Compound, Symmetry, Case, Theory, Remark, Result
"O vacancy near the interface between amorphous Al2O3 and monolayer WSe2, Al2O3 on top", -, "5.5 Å into the amorphous Al2O3 from interface 2, at a site bonded to 3 Al", HISS, one site in one model; a metastable level in HSE06; the same calculation in HSE06 missed its lab check, ε(+1/0) − E_VBM (monolayer WSe2) 1.05 eV
amorphous 2:3:1 indium-gallium-zinc oxide, -, "O atom (bonded to 2 Ga; 3.30 Å from the defect) at an O vacancy holding one H (charge -1; as H on metal; the missing O was bonded to 2 In, 1 Ga and 1 Zn; nearest metals In at 1.7 Å, Zn at 2.2 Å, Ga at 2.3 Å, In at 3.1 Å and Ga at 3.4 Å)", HSE06 on r2SCAN geometries, "such values missed their lab check; a learned potential made the glass; it may ionize in a larger cell; metals trap two of the electrons, and in HSE06 such forms are almost never as stable as charge +1", ¹⁷O quadrupole coupling constant (C_Q) -5.56 MHz
bare Mo(110), -, "F atom (bonded to Si, and to Mo of the surface) of intact adsorbed SiF2, coverage 0.89 per nm²", r2SCAN on r2SCAN+rVV10 geometries, -, "atoms-in-molecules (AIM) charge on F in the ground state -0.87 e; atoms-in-molecules (AIM) charge on F with the core vacancy present and its charge counted -0.12 e; screening electrons gained by the adsorbate with the core hole (Bader count, which overstates charge transfer) 0.68"
amorphous 1:3:6 indium-gallium-zinc oxide, -, "H atom (neighbours Zn at 1.62 Å (which has 3 O), Zn at 1.69 Å (3 O); nearest O at 2.41 and 2.56 Å) at an O vacancy with one H 2.9 Å away (charge -1; as H on metal; the missing O was bonded to 1 Ga and 2 Zn; the metals nearest to the vacant site are Ga at 1.5 Å, Zn at 1.7 Å, Zn at 1.8 Å, Zn at 2.7 Å and Ga at 3.3 Å)", HSE06 on r2SCAN geometries, "such values missed their lab check, which had only other elements; a learned potential made the glass; metals trap two of the electrons, and in HSE06 such forms are almost never as stable as charge +1", nuclear quadrupole coupling constant C_Q of ²H 0.078 MHz; asymmetry η_Q of the quadrupole coupling tensor 0.29
a-InZnO (In:Zn = 1:1), -, "O atom (bonded to 4 In; 2.91 Å from the defect) at an O vacancy holding one H (charge +1; as H on metal; the missing O was bonded to 2 In and 2 Zn; nearest metals Zn at 1.9 Å, In at 2.1 Å, Zn at 2.6 Å, In at 3.0 Å and In at 3.6 Å)", HSE06 on r2SCAN geometries, such values missed their lab check; a learned potential made the glass, ¹⁷O quadrupole coupling constant (C_Q) -1.85 MHz
intermetallic RuTi, Pm-3m, "bound N–vacancy pair, with the vacancy on the Ti site,, N next to 1 Ru and 4 Ti, one Ru atom moved from its own site to a site of Ti, including the vacancy's formation, N taken from NH3 with release of H2, removed Ti referred to the pure element", RPBE on rescaled r2SCAN geometries, not checked against measurements, solution energy without ZPE correction 4.01 eV; solution energy including r2SCAN zero-point energy 3.61 eV
InGaZnO4, P2/m, "Mg on Zn's site next to W on In's site, Ga and Zn ordered in rows, charge +2, spin 1/2, on the In site with 6 O at a mean 2.19 Å, about C1 symmetry, nucleus: W with 6 O at 1.92 to 2.04 Å, part of the defect and with the most spin", PBEsol on HSE06 geometries, sensitive to the k-mesh, atomic spin population (Voronoi partitioning) 0.650 electrons
wurtzite gallium nitride, P63mc, "potassium incorporated on the gallium sublattice, charge +1, spin 3/2, about Cs symmetry, nucleus: Ga with 4 N at 1.92 to 1.96 Å, 1.96 Å from the atom with the most spin, mean of 2 alike", r2SCAN on HSE06 geometries, a state with opposed spins is lower; the ground state is unsure; the isotropic part lacks core polarization; in a test radical the isotropic part was over 25% off the all-electron value, isotropic hyperfine parameter a(⁶⁹Ga) -28.4 MHz; dipolar hyperfine coupling T(⁶⁹Ga) (A∥ = A_iso + 2T) 0.83 MHz
titanium aluminum nitride TiAlN2, I41/amd, "interstitial bromine atom, most stable site, Br taken from HBr with release of H2", r2SCAN+rVV10 on rescaled r2SCAN geometries, "not checked against measurements; the small cell strains the interstitial, raising its energy", solution energy without ZPE correction 10.42 eV; solution energy including r2SCAN zero-point energy 10.44 eV
"interstitial C at the MoSi2(110)/TaN(0001) coincidence interface (tetragonal MoSi2, N-terminated WC-type TaN)", -, "one solute atom per 0.71 nm², matched at 4:9 surface cells, rotated by 0.1°, TaN strained by 2.8% and 2.5%", RPBE, "the same calculation in r2SCAN missed its lab check; an idealized interface, with no sites tried inside the TaN; the fracture surfaces are metastable", "ΔW_sep per solute atom (Rice-Wang), solute on the TaN fracture surface, negative for embrittlement 0.80 eV"
the reaction SiCl4* → SiCl3* + Cl* on Co/Si-terminated CoSi(100) precovered with 6.8 Cl per nm², -, 1.17 nm² cell, harmonic transition-state theory on rev-vdW-DF2, "this method missed its lab check on clean surfaces' barriers; the surface itself rearranges; the layer rearranges into a higher form than its reference, and a lower one may exist; DFT didn't follow the whole path; may be too fast, as any rise to the separated fragments isn't counted", "log10 k_fwd (s⁻¹) at 200 °C -7.7; log10 k_fwd (s⁻¹) at 300 °C -4.3; log10 k_fwd (s⁻¹) at 400 °C -2.0; log₁₀ of the reaction probability per gas-surface collision at 300 °C, without blocking by the layer -17.3"
silylation channel of the gas-phase WBr5 + SiHCl3 reaction leading to W(SiCl3)Br4 + HBr, -, -, transition-state theory with Eckart tunneling on PBE0-D3(BJ)//ωB97X-D3(BJ), not checked against measurements; strong spin-orbit coupling is left out, log₁₀ of the second-order rate constant (cm³ molecule⁻¹ s⁻¹) in the infinite-pressure limit at 100 °C -30.1; log₁₀ of the second-order rate constant (cm³ molecule⁻¹ s⁻¹) in the infinite-pressure limit at 200 °C -27.0; log₁₀ of the second-order rate constant (cm³ molecule⁻¹ s⁻¹) in the infinite-pressure limit at 300 °C -25.0; log₁₀ of the second-order rate constant (cm³ molecule⁻¹ s⁻¹) in the infinite-pressure limit at 400 °C -23.5
a-InZnO (In:Zn = 1:3), -, "Zn atom (bonded to 4 O; 3.34 Å from the defect) at interstitial H (charge -1; as a hydroxyl; nearest metals Zn at 2.3 Å, Zn at 2.5 Å, Zn at 2.7 Å, In at 2.7 Å and In at 2.7 Å)", HSE06 on r2SCAN geometries, "such values missed their lab check; a learned potential made the glass; it may ionize in a larger cell; metals trap two of the electrons, and in HSE06 such forms are almost never as stable as charge +1", C_Q (e²qQ/h) of ⁶⁷Zn -25.2 MHz
"O-deficient Sr-doped monoclinic ZrO2 (P21/c), 3.12% of cations replaced by Sr, 1.56% of O sites vacant to balance the dopant and 1.56% more vacant and uncompensated", -, "stress-free, one quasi-random Zr31SrO62 cell", r2SCAN meta-GGA, not checked against measurements, "pseudocubic lattice parameter, shortest axis 5.157 Å; middle pseudocubic lattice parameter 5.238 Å; long-axis lattice parameter of the pseudocubic cell 5.328 Å"
"aqueous conversion of [Sr(C6H6O7)(H2O)6] (dodecahedral, singlet, ligand bound by 2 carboxyl O, protonated at alcohol O and carboxyl O) to [Sr(C6H6O7)(H2O)7] (dodecahedral, singlet, ligand bound by 1 carboxyl O, protonated at alcohol O and carboxyl O)", -, "balanced by liquid water; ligand, in any protonation state: citrate", r2SCAN-D4/SMD//B3LYP-D4 with no outer waters, not checked against measurements, standard Gibbs energy change at 25 °C 4.6 kJ mol⁻¹
"H/Ge(110) surface, H-covered everywhere but the reaction site", -, "reaction InCl3(g) → InCl2* + Cl* (dissociative adsorption) at two bonded surface atoms (bare Ge and bare Ge), 1.36 nm² cell", r2SCAN+rVV10, -, "ZPE shift of the initial-state adsorption energy (before reaction) 0.00 eV; zero-point correction to ΔE_rxn, from the separated reactants to the product 0.03 eV"